First-principles data

Q: What does r2SCAN+rVV10 give for arsenic incorporated on the sulfur sublattice in Al2 Co1 S4 [No. 141] (1 out of 16) (remark: not the ground state; doubtful: the moment doesn't fit the electron count, so bands are partly filled on this k-mesh)?
A: The net magnetic moment of the simulation cell (spin only) is 11.64 μ_B and the largest on-site spin moment is 2.422 μ_B.

Q: What does DD-PBE0 give for Mo1 S1 Se3 W1 [No. 25]?
A: The calculated maximum gap around the Fermi energy is 1.279 eV and the calculated HOMO-LUMO energy gap ΔE_HL is 1.279 eV.